{"compound": "amorphous InGaZnO4 of low density (5.24 g/cm³)", "system": "O atom (bonded to 2 Ga and 1 Zn; 2.87 Å from the defect) at an O vacancy holding one H (charge -1; as H on metal; the missing O was bonded to 1 Ga and 2 Zn; nearest metals Zn at 1.3 Å, Zn at 1.6 Å, Ga at 1.7 Å, In at 3.1 Å and Zn at 3.5 Å)", "method": "HSE06 on r2SCAN geometries", "remark": "such values missed their lab check; a learned potential made the glass; metals trap two of the electrons, and in HSE06 such forms are almost never as stable as charge +1", "¹⁷O NMR quadrupolar coupling parameter C_Q [MHz]": 5.31}